a-Si3N4, reaction Si-N + NH3 → Si-NH2 + H-N of one molecule with one Si-N bond, in the transition state of attack at Si bonded to 4 N, leaving N bonded to 3 Si at 114° and 115° to the reacting bond, a single 1.8 Å bond selected for low TS energy / r2SCAN+rVV10 (remark: a learned potential made the glass; other bonds change too; the attacked bond doesn't fully break) / partial-Hessian imaginary frequency (remaining host atoms fixed): 252 1/cm / distance between the attacked Si and the leaving N: 1.95 Å / d(Si–N) between the attacked atom and the N from the molecule: 2.66 Å / distance between the N of the molecule and the transferred H: 1.54 Å / interatomic distance between the departing N and the migrating H: 1.15 Å
pristine GaAs(110), Cl atom (bonded to Ga of the surface) of reacted HCl (split into Cl (on Ga) and H (on As)), θ = 0.74 nm⁻² / r2SCAN ΔSCF on r2SCAN+rVV10 geometries (remark: not checked against measurements; other products may be lower) / Cl 2p3/2 XPS chemical shift referenced to the Cl atom bonded to H in the free HCl molecule: -4.75 eV / Cl 2p3/2 BE shift, initial-state part (reference: Cl bonded to H in gas-phase HCl): -1.46 eV / screening contribution to the Cl 2p3/2 binding energy shift with respect to Cl bound to H in gaseous HCl: -3.29 eV
splitting of SiClOH* into OH* and SiCl* on the tetragonal MoSi2(112) surface with silicon as the outermost layer / harmonic transition-state theory on optB88-vdW//rev-vdW-DF2 (remark: the same calculation in rev-vdW-DF2 missed its lab check on barriers; the surface itself rearranges) / log10 of the forward rate constant in s⁻¹ at 200 °C: 8.0 / log10 of the forward rate constant in s⁻¹ at 300 °C: 8.8 / log10 of the forward rate constant in s⁻¹ at 400 °C: 9.3 / log10 of the backward rate constant in site⁻¹ s⁻¹ at 300 °C and unit coverages: 7.9
amorphous Nb2O5 with one added Mo atom, Fermi level at the middle of the band gap / PBEsol on r2SCAN geometries (remark: not checked against measurements; a learned potential made the glass) / equilibrium charge state: 6 e
Be-doped monoclinic HfO2 (P21/c) with Be on 6.25% of cation sites and charge-compensating vacancies on 3.12% of O sites, stress-free, Hf30Be2O62 SQS supercell, one configuration / r2SCAN+rVV10 / CN_eff(Be): 3.0 / mean interatomic distance from Be to its bonded neighbors: 1.561 Å / CN_eff(Hf): 6.6 / mean interatomic distance from Hf to its bonded neighbors: 2.119 Å / CN_eff(O): 3.1 / mean interatomic distance from O to its bonded neighbors: 2.067 Å
O-vacancy defect near the interface of an amorphous Al2O3 film on amorphous In3GaZn2O8, a-In3GaZn2O8 side, 4.2 Å from interface 2, site with 3 In nearest neighbors / DFT-HSE06 (remark: one site in one model) / net spin magnetic moment in charge state 0: 0.00 μ_B / d(In–In), shortest across the vacancy in the 0 charge state: 3.03 Å
bare Ru(0001), band of the symmetric Ru-C stretch of CH3 bonded to three Ru (mixed with the skeletal bend at Ru bonded to C and 9 Ru; one mode per cell) at the reacting site before the step Me* + H* → CH4 (earlier: CH4 dissociates at a bond to H), 1.0 nm² cell / DFT-PBEsol / mean bond length ⟨r⟩ of the stretching bonds: 2.235 Å
amorphous In-Ga-Zn-O (In:Ga:Zn = 4:2:3), O atom (bonded to 3 In at 2.08 to 2.09 Å), quenched sample no. 5, free of defects / HSE06 on r2SCAN geometries (remark: such values missed their lab check; a learned potential made the glass) / nuclear quadrupole coupling constant C_Q of ¹⁷O: 5.21 MHz